First-principles data

With DFT-PBEsol, we obtain for RhIrBeSi (#216) an energy of formation of -0.79 eV per atom.